Computed values

compound	case	method	remark	result
pristine (101̄0) facet of β-phase Si₃N₄	etch step COF2(g) → COF (on 1 N) + F (on 1 Si) (COF2 breaking its C-F bond), 1.32 nm² surface cell	HSE06-D3(BJ)//r²SCAN+rVV10	-	computed electronic band gap of the thin slab prior to the step, with surface states included 2.73 eV; highest occupied level of the slab relative to the vacuum level before reaction -5.69 eV; position of the slab's lowest empty level prior to reaction, with the vacuum level set to zero -2.96 eV; computed transition-state bandgap of the thin slab with surface states 2.32 eV; computed gap between the highest occupied and lowest unoccupied levels of the thin slab with adsorbed products, including surface states 2.82 eV
α-cristobalite SiO₂(101) slab with 4.9 single Si–OH groups per square nanometer of surface	reaction Ga-O-H* + Ti(OMe)4 → Ga-O-Ti(OMe)3* + MeOH (next cycle's ligand exchange; following O-H* + GaMe3 → O-GaMe2* + CH4 and then O-GaMe2* + H2O → O-GaMe(OH)* + CH4 and then O-GaMe(OH)* + H2O → O-Ga(OH)2* + CH4; the grafted Ga is bonded to one O and one OH of the surface), 1.63 nm² supercell	HSE06-D3(BJ)//r²SCAN+rVV10	the reference surface relaxed to a lower form; the starting fragment isn't quite the equation's	computed thin-slab band gap with surface states for the starting surface 7.12 eV; highest occupied level of the slab relative to the vacuum level before the reaction -8.66 eV; slab ε_LUMO referenced to the vacuum level (before reaction) -1.54 eV; computed transition-state bandgap of the thin slab with surface states included 5.68 eV; computed E_LUMO − E_HOMO of the thin slab after the step (surface states counted, any volatile product removed) 5.51 eV; slab HOMO energy vs. vacuum after reaction (any gas-phase product removed) -7.29 eV